DFT results

Compound  Case  Method  Remark  Result
Si–Si bond scission in SiH(GeH3)(SiH3)-SiH3 (SiGe cluster model) by aqueous F⁻  3 extra explicit H2O, [etchant] = 1 M, associative alternative to the lowest pathway found  ωB97M-V/C-PCM//B3LYP-D4  this method missed its lab check  Gibbs free energy barrier at 25 °C (largest rise from the reactants or any preceding minimum) 127.5 kJ mol⁻¹
reaction of aqueous OH⁻ with the arsenic-doped oxide model cluster SiF3-OAs(OH)2 that breaks the Si–O bond  3 additional explicit water molecules, 1 M etchant, associative mechanism  PBE0-D3(BJ)/SMD//B3LYP-D4  this method missed its lab check  Gibbs free energy barrier at 25 °C (largest rise from the reactants or any preceding minimum) 60.6 kJ mol⁻¹; log₁₀(k_TST/s⁻¹) per bond (25 °C, [etchant] = 1 M) 2.2
the aqueous cleavage of the Si-Si bond of SiH(SiH3)2-SiH3 (a cluster model of silicon) by H2F3⁻  3 further explicit waters, etchant at 1 mol/L, associative path  PBE0-D3(BJ)/SMD//B3LYP-D4  this method missed its lab check  Gibbs free energy barrier at 25 °C (largest rise from the reactants or any preceding minimum) 119.7 kJ mol⁻¹; log₁₀(k_TST/s⁻¹) per bond (25 °C, [etchant] = 1 M) -8.2
the aqueous cleavage of the Zn-O bond of Zn(OH)(H2O)2-OIn(OH)2(H2O) (a cluster model of an oxide of In, Ga, Zn or Sn, such as IGZO or ITO) by HF2⁻  3 further explicit waters, etchant at 1 mol/L, a path on which the metal first binds the new group  ωB97M-V/C-PCM//B3LYP-D4  this method missed its lab check; the metal has fewer neighbors than in many solids, so may react far more easily than its film; the metal may hold too few waters; ωB97M-V's barriers on metals are below measured ones; forms with a further bridge, which can be much lower, were left out  Gibbs free energy barrier at 25 °C (largest rise from the reactants or any preceding minimum) 35.6 kJ mol⁻¹; log₁₀(k_TST/s⁻¹) per bond (25 °C, [etchant] = 1 M) 6.6
aqueous oxidation of the Si-Si bond of SiF-Si under the dimer of a nine-atom cage cut from Si(100) and capped with H (a cluster model of silicon) by H2O2  3 extra explicit H2O, [etchant] = 1 M, multistep oxidation pathway  r²SCAN-D4/SMD//B3LYP-D4  this method missed its lab check  Gibbs free energy barrier at 25 °C (largest rise from the reactants or any preceding minimum) 57.0 kJ mol⁻¹; log₁₀(k_TST/s⁻¹) per bond (25 °C, [etchant] = 1 M) 2.8
aqueous cleavage of the Si-O bond of SiF3-OSO2OH (a cluster model of SiO2 in sulfuric acid) by H3PO4  3 extra explicit H2O, [etchant] = 1 M, associative alternative to the lowest pathway found  r²SCAN-D4/SMD//B3LYP-D4  this method missed its lab check  Gibbs free energy barrier at 25 °C (largest rise from the reactants or any preceding minimum) 32.2 kJ mol⁻¹
aqueous In–Sb oxidation reaction between H2O2 and the InCl2(H2O)–SbH2 molecular cluster model of InSb  3 extra explicit H2O, [etchant] = 1 M, multistep oxidation pathway  ωB97M-V/SMD//B3LYP-D4  this method missed its lab check; B3LYP-D4 and ωB97M-V disagree, so the saddle may be misplaced; probably too high, as this functional overestimates saddles with a long O-O bond; the metal has fewer neighbors than in many solids, so may react far more easily than its film; the metal may hold too few waters; ωB97M-V's barriers on metals are below measured ones  Gibbs free energy barrier at 25 °C (largest rise from the reactants or any preceding minimum) 122.5 kJ mol⁻¹; log₁₀(k_TST/s⁻¹) per bond (25 °C, [etchant] = 1 M) -8.7
aqueous hydrolysis of the Si–O bond in the Al silicate model cluster Si(OH)3-OAl(OH)2(H2O) with the assistance of H3PO4  3 extra explicit H2O, [etchant] = 1 M, associative alternative to the lowest pathway found  ωB97M-V/C-PCM//B3LYP-D4  this method missed its lab check; the metal has fewer neighbors than in many solids, so may react far more easily than its film; the metal may hold too few waters; forms with a further bridge, which can be much lower, were left out  Gibbs free energy barrier at 25 °C (largest rise from the reactants or any preceding minimum) 88.6 kJ mol⁻¹
the aqueous cleavage of the Ga-P bond of Ga(OH)2(H2O)-PH2 (a cluster model of GaP) by OH⁻  4 further explicit waters, etchant at 1 mol/L, hydrolysis  LC-ωPBE-D3(BJ)/SMD//B3LYP-D4  this method missed its lab check; the vibrations don't confirm a saddle; the metal has fewer neighbors than in many solids, so may react far more easily than its film; the metal may hold too few waters; ωB97M-V's barriers on metals are below measured ones  Gibbs free energy barrier at 25 °C (largest rise from the reactants or any preceding minimum) 92.4 kJ mol⁻¹; log₁₀(k_TST/s⁻¹) per bond (25 °C, [etchant] = 1 M) -3.4
Si–O bond cleavage in SiF3-OSi(OH)3 (a cluster model of SiO2) by H2SO4 in aqueous solution  associative mechanism, 3 additional explicit waters, preformed etchant complex at 1 mol/L  ωB97M-V/SMD//B3LYP-D4  this method missed its lab check  Gibbs free energy barrier at 25 °C (largest rise from the reactants or any preceding minimum) 58.3 kJ mol⁻¹; base-10 logarithm of the per-bond Eyring rate in s⁻¹ at 25 °C and a pre-associated etchant concentration of 1 mol L⁻¹ 2.6
HF-mediated Si–N bond breaking with H3O⁺ participation in the Si(NHSiH3)(NH2)2-NH2 cluster model of SiN_x in aqueous media  associative route in 1 M pre-associated etchant with 3 extra explicit solvent waters, an alternative to the lowest-lying route located  r²SCAN-D4/SMD//B3LYP-D4  this method missed its lab check; ωB97M-V's Si-N barriers are far below those from measured etch rates  Gibbs free energy barrier at 25 °C (largest rise from the reactants or any preceding minimum) 33.4 kJ mol⁻¹
aqueous cleavage of the Ge-N bond of Ge(OH)3-NHGeH3 (a cluster model of germanium oxynitride) by HF2⁻  3 extra explicit H2O, [etchant] = 1 M, associative alternative to the lowest pathway found  LC-ωPBE-D3(BJ)/SMD//B3LYP-D4  this method missed its lab check  Gibbs free energy barrier at 25 °C (largest rise from the reactants or any preceding minimum) 35.5 kJ mol⁻¹
Ga–O bond cleavage in Ga(OH)2(H2O)-OGa(OH)2(H2O) (a cluster model of Ga2O3) by HBr in aqueous solution  3 extra explicit H2O, [preassociated etchant] = 1 M, via initial coordination of the entering group to the metal  ωB97M-V/C-PCM//B3LYP-D4  this method missed its lab check; the metal has fewer neighbors than in many solids, so may react far more easily than its film; the metal may hold too few waters; ωB97M-V's barriers on metals are below measured ones; forms with a further bridge, which can be much lower, were left out  Gibbs free energy barrier at 25 °C (largest rise from the reactants or any preceding minimum) 29.5 kJ mol⁻¹; base-10 logarithm of the per-bond Eyring rate in s⁻¹ at 25 °C and a pre-associated etchant concentration of 1 mol L⁻¹ 7.6
reaction of the F⁻ anion with Sn(OH)3–OSn(OH)3 (model compound for SnO2) that cleaves the Sn–O linkage in water  4 additional explicit water molecules, 1 M etchant, pathway in which the metal first binds the incoming group  LC-ωPBE-D3(BJ)/SMD//B3LYP-D4  this method missed its lab check; the metal has fewer neighbors than in many solids, so may react far more easily than its film; the metal may hold too few waters; ωB97M-V's barriers on metals are below measured ones; forms with a further bridge, which can be much lower, were left out  Gibbs free energy barrier at 25 °C (largest rise from the reactants or any preceding minimum) 53.3 kJ mol⁻¹; log₁₀(k_TST/s⁻¹) per bond (25 °C, [etchant] = 1 M) 3.5
acid hydrolysis of the Al–N bond in the AlN cluster model Al(OH)2(H2O)-NHAl(OH)2(H2O) by aqueous H3O⁺  3 additional explicit water molecules, 1 M etchant, hydrolysis  ωB97M-V/SMD//B3LYP-D4  this method missed its lab check; the metal has fewer neighbors than in many solids, so may react far more easily than its film; the metal may hold too few waters; ωB97M-V's barriers on metals are below measured ones; forms with a further bridge, which can be much lower, were left out  Gibbs free energy barrier at 25 °C (largest rise from the reactants or any preceding minimum) 62.0 kJ mol⁻¹; log₁₀(k_TST/s⁻¹) per bond (25 °C, [etchant] = 1 M) 1.9
the aqueous oxidation of the Si-Si bond of SiH(OH)-SiH2 in the ring SiH(OH)(SiH2)4 (a cluster model of amorphous silicon) by peracetic acid  3 further explicit waters, etchant at 1 mol/L, multistep oxidation  PBE0-D3(BJ)/SMD//B3LYP-D4  this method missed its lab check  Gibbs free energy barrier at 25 °C (largest rise from the reactants or any preceding minimum) 75.9 kJ mol⁻¹; log₁₀(k_TST/s⁻¹) per bond (25 °C, [etchant] = 1 M) -0.5
aqueous cleavage of the Si-O bond of Si(OH)-O at a corner of the cube Si8O12, whose other corners bear H (a cluster model of SiO2) by HF  3 additional explicit water molecules, 1 M etchant, associative mechanism  LC-ωPBE-D3(BJ)/SMD//B3LYP-D4  this method missed its lab check  Gibbs free energy barrier at 25 °C (largest rise from the reactants or any preceding minimum) 62.0 kJ mol⁻¹; log₁₀(k_TST/s⁻¹) per bond (25 °C, [etchant] = 1 M) 1.9
the aqueous cleavage of the Si-O bond of Si(OH)2F-OSi(OH)3 (a cluster model of SiO2) by HF2⁻ with NH4⁺  3 further explicit waters, etchant at 1 mol/L, its parts already together, an alternative to the lowest path found, associative path  r²SCAN-D4/SMD//B3LYP-D4  this method missed its lab check  Gibbs free energy barrier at 25 °C (largest rise from the reactants or any preceding minimum) 41.1 kJ mol⁻¹
Si-Si oxidation by HO2⁻(aq) at Si(OH)F-Si (edge of H-passivated Si10 cage, Si(100) cluster model)  3 extra explicit H2O, [etchant] = 1 M, multistep oxidation pathway  ωB97M-V/SMD//B3LYP-D4  this method missed its lab check; rough, as its top isn't a saddle  Gibbs free energy barrier at 25 °C (largest rise from the reactants or any preceding minimum) 36.9 kJ mol⁻¹; log₁₀(k_TST/s⁻¹) per bond (25 °C, [etchant] = 1 M) 6.3
aqueous reaction of HF with Si(NH2)2F–NHSiH3 (a molecular model of silicon nitride) to cleave the Si–N linkage  3 extra explicit H2O, [etchant] = 1 M, associative alternative to the lowest pathway found  ωB97M-V/C-PCM//B3LYP-D4  this method missed its lab check; ωB97M-V's Si-N barriers are far below those from measured etch rates  Gibbs free energy barrier at 25 °C (largest rise from the reactants or any preceding minimum) 81.3 kJ mol⁻¹
ethylenediamine-assisted hydrolysis of the Si–N bond in the silicon nitride cluster model Si(NH2)2(OH)-NHSiH3 in aqueous solution  3 extra explicit H2O, [etchant] = 1 M, associative alternative to the lowest pathway found  ωB97M-V/C-PCM//B3LYP-D4  this method missed its lab check; ωB97M-V's Si-N barriers are far below those from measured etch rates  Gibbs free energy barrier at 25 °C (largest rise from the reactants or any preceding minimum) 72.0 kJ mol⁻¹
aqueous reaction of HF with Si(NH2)F2–NH2 (a molecular model of silicon nitride) to cleave the Si–N linkage  3 additional explicit water molecules, 1 M etchant, associative mechanism  r²SCAN-D4/SMD//B3LYP-D4  this method missed its lab check; ωB97M-V's Si-N barriers are far below those from measured etch rates  Gibbs free energy barrier at 25 °C (largest rise from the reactants or any preceding minimum) 54.1 kJ mol⁻¹; log₁₀(k_TST/s⁻¹) per bond (25 °C, [etchant] = 1 M) 3.3
aqueous oxidation of the Si-Si bond of SiF-Si at a corner of a ten-atom cage cut from silicon and capped with H, as on a (111) face (a cluster model of silicon) by HO2⁻  3 extra explicit H2O, [etchant] = 1 M, multistep oxidation pathway  ωB97M-V/C-PCM//B3LYP-D4  this method missed its lab check  overall free-energy barrier ΔG‡ (25 °C, largest climb from the reactants or any earlier minimum, even an off-pathway one) 67.6 kJ mol⁻¹; log₁₀(k_TST/s⁻¹) per bond (25 °C, [etchant] = 1 M) 1.0
aqueous Si-Ge oxidation by CH3CO3H (SiGe cluster model: SiH2(GeH3)-GeH3)  3 extra explicit H2O, [etchant] = 1 M, multistep oxidation, not the lowest path found  PBE0-D3(BJ)/SMD//B3LYP-D4  this method missed its lab check; ωB97M-V's barriers for Ge and SiGe are far above those from measured etch rates  Gibbs free energy barrier at 25 °C (largest rise from the reactants or any preceding minimum) 104.8 kJ mol⁻¹